{"formula": "gaseous TiCp2HMe", "xc": "PBE0-D3(BJ)", "molecular dipole moment [D]": 1.81, "energy of the highest occupied molecular orbital [eV]": -6.81, "computed energy difference between the LUMO and the HOMO [eV]": 5.30, "zero-point energy (ZPE) [kJ mol⁻¹]": 557.7, "standard molar entropy at 298 K [J/(mol K)]": 441, "ω of the strongest IR band (harmonic) [cm-1]": 1704}
{"formula": "gaseous TiCp2(NH2)2", "xc": "PBE0-D3(BJ)", "molecular dipole moment [D]": 0.03, "energy of the highest occupied molecular orbital [eV]": -5.49, "computed energy difference between the LUMO and the HOMO [eV]": 4.94, "zero-point energy (ZPE) [kJ mol⁻¹]": 582.1, "standard molar entropy at 298 K [J/(mol K)]": 457, "ω of the strongest IR band (harmonic) [cm-1]": 821}
{"formula": "gaseous Ta(SiH3)I4", "xc": "ωB97X-D3(BJ)", "electric dipole moment [D]": 1.05}
{"formula": "gaseous Si(OH)3", "xc": "PBE0-D3(BJ)", "molecular dipole moment [D]": 1.44, "energy of the highest occupied molecular orbital [eV]": -5.88, "computed energy difference between the LUMO and the HOMO [eV]": 3.86, "zero-point energy (ZPE) [kJ mol⁻¹]": 110.5, "standard molar entropy at 298 K [J/(mol K)]": 319, "ω of the strongest IR band (harmonic) [cm-1]": 797}
{"formula": "gaseous Nb(NMe2)5", "xc": "PBE0-D3(BJ)", "molecular dipole moment [D]": 0.57, "energy of the highest occupied molecular orbital [eV]": -5.45, "computed energy difference between the LUMO and the HOMO [eV]": 4.81, "zero-point energy (ZPE) [kJ mol⁻¹]": 1075.5, "standard molar entropy at 298 K [J/(mol K)]": 668, "ω of the strongest IR band (harmonic) [cm-1]": 2967}
{"formula": "neutral I atom interacting with a neutral Ba atom in vacuum", "case": "lowest electronic state found, positive if the Ba end is positive", "xc": "scalar-relativistic r2SCAN", "μ at 0.8 Å separation [D]": -0.44, "μ at 0.9 Å separation [D]": 0.83, "μ at 1 Å separation [D]": 1.23, "μ at 1.1 Å separation [D]": 1.61, "μ at 1.2 Å separation [D]": 2.36, "μ at 1.3 Å separation [D]": 0.44}
{"formula": "gaseous BCl(NEt2)", "case": "name: chloro(diethylamido)boron", "xc": "ωB97M-V without VV10//ωB97X-D3(BJ)", "electric dipole moment [D]": 3.01}
{"formula": "gaseous TaOCl3", "xc": "PBE0-D3(BJ)", "molecular dipole moment [D]": 1.65, "energy of the highest occupied molecular orbital [eV]": -9.75, "computed energy difference between the LUMO and the HOMO [eV]": 6.99, "zero-point energy (ZPE) [kJ mol⁻¹]": 18.3, "standard molar entropy at 298 K [J/(mol K)]": 360, "ω of the strongest IR band (harmonic) [cm-1]": 419}
{"formula": "gaseous GeMe2(OMe)", "case": "name: methoxodimethylgermanium", "xc": "ωB97M-V without VV10//ωB97X-D3(BJ)", "electric dipole moment [D]": 1.34}
{"formula": "gaseous ZnMe(NHMe)", "case": "name: methyl(methylamido)zinc", "xc": "ωB97M-V without VV10//ωB97X-D3(BJ)", "electric dipole moment [D]": 0.21}
{"formula": "gaseous SiMe3(nBu)", "xc": "PBE0-D3(BJ)", "molecular dipole moment [D]": 0.08, "energy of the highest occupied molecular orbital [eV]": -7.74, "computed energy difference between the LUMO and the HOMO [eV]": 7.50, "zero-point energy (ZPE) [kJ mol⁻¹]": 611.7, "standard molar entropy at 298 K [J/(mol K)]": 461, "ω of the strongest IR band (harmonic) [cm-1]": 877}
{"formula": "gaseous Ta(OMe)3", "case": "name: trimethoxotantalum", "xc": "ωB97M-V without VV10//ωB97X-D3(BJ)", "electric dipole moment [D]": 0.04}
{"formula": "gaseous Zn(OH)(hfac)", "case": "name: (hexafluoroacetylacetonato)(hydroxo)zinc", "xc": "ωB97M-V without VV10//ωB97X-D3(BJ)", "electric dipole moment [D]": 1.91}
{"formula": "neutral Mo atom interacting with a neutral Ta atom in vacuum", "case": "lowest electronic state found, positive if the Ta end is positive", "xc": "scalar-relativistic r2SCAN", "μ at 1.4 Å separation [D]": -1.33, "μ at 1.5 Å separation [D]": -1.55, "μ at 1.6 Å separation [D]": -1.60, "μ at 1.8 Å separation [D]": -1.56, "μ at 2 Å separation [D]": -1.06}
{"formula": "an isolated pair of neutral P and Ca atoms", "case": "lowest electronic state found, positive if the Ca end is positive", "xc": "scalar-relativistic r2SCAN", "μ at 1.6 Å separation [D]": 2.74, "μ at 1.8 Å separation [D]": 5.88, "μ at 2 Å separation [D]": 7.91, "μ at 2.2 Å separation [D]": 6.87}
{"formula": "neutral Fe atom interacting with a neutral Pd atom in vacuum", "case": "lowest electronic state found, positive if the Pd end is positive", "xc": "scalar-relativistic r2SCAN", "μ at 1.3 Å separation [D]": -0.05, "μ at 1.4 Å separation [D]": -0.46, "μ at 1.5 Å separation [D]": -0.56, "μ at 1.6 Å separation [D]": -0.40, "μ at 1.8 Å separation [D]": -0.28, "μ at 2 Å separation [D]": -0.32}